Simulation summary

formula; symmetry; case; theory; remark; surface formation energy [J/m^2]
monoclinic Ba8ZnGa2 (110); C2/m; 11.0 Å film; HSE06; doubtful: it includes the strain energy of another functional's geometry; 0.40
tetragonal MgZn4Se5 (100); I-4; 4.5 Å film; PET-OMat-S (machine-learned potential); -; 0.47